First-principles data

[r2SCAN] tetragonal Ag2AuZn5 [I4/mmm]: states at Fermi level with spin-orbit coupling = 0.23 per eV per atom
[HSE06] orthorhombic CeCmPo6 [Amm2]: calculated band gap = 0.00 eV
[r2SCAN] monoclinic RbPa(BO3)2 [C2/c]: mean Bader charge (Rb) = 0.89 e, mean Bader charge (Pa) = 3.11 e, mean Bader charge (B) = 2.42 e, mean Bader charge (O) = -1.47 e
[r2SCAN+rVV10] orthorhombic La4C2Cl5 [Immm]: bulk modulus = 46 GPa
[r2SCAN] triclinic Ag5Al3 [P1]: energy of formation = -0.03 eV/atom
[r2SCAN+U] monoclinic CaUGe2O7 [C2]: energy above hull = 45 meV/atom, density = 5.52 g/cm³
[HSE06] orthorhombic Na4BaCl6 [Cmcm]: calculated least direct gap = 6.44 eV, calculated band gap with spin-orbit coupling = 6.30 eV
[r2SCAN] hexagonal Sr3PdIn3Ge2 [P-62m]: wavelength (dip in reflectance) = 450 nm, reflectance (dip in reflectance) = 46 %
[r2SCAN] tetragonal NbNi6Te2 [I4mm]: colour CIELAB (L*) = 80, colour CIELAB (a*) = 2, colour CIELAB (b*) = 3, colour CIELAB (C*) = 3
[r2SCAN+rVV10] trigonal LiAgNpBr6 [P-31c]: sizes of spin moments (with spin-orbit coupling, Np) = 2.83 μB, net spin moment (with spin-orbit coupling) = 2.88 μB per formula unit
[r2SCAN] tetragonal Ce3Si6N11 [P4bm]: density = 4.95 g/cm³
[r2SCAN+rVV10] monoclinic BaSnTe2 [P21/c]: bulk modulus = 19 GPa
[r2SCAN] trigonal GaGeO3 [P-31m]: electron density of states mass = 0.30 m_e, effective density of conduction states at 300 K = 4.1e+18 per cm³, distance to the next conduction band = 3.14 eV, hole mass = 0.94 m_e, hole density of states mass = 1.9 m_e, effective density of valence states at 300 K = 6.5e+19 per cm³
[r2SCAN+rVV10] SrCaMgBi2 [Cmc21]: hole mass (along c) = 0.094 m_e, hole mass (along b) = 0.54 m_e, hole mass (along a) = 0.66 m_e
[r2SCAN] hexagonal MnTa4S8 [P63/mmc]: mean Bader charge (Mn) = 1.28 e, mean Bader charge (Ta) = 1.74 e, mean Bader charge (S) = -1.03 e
[r2SCAN] monoclinic Ba2AuSi2 [C2/m]: bulk modulus = 43 GPa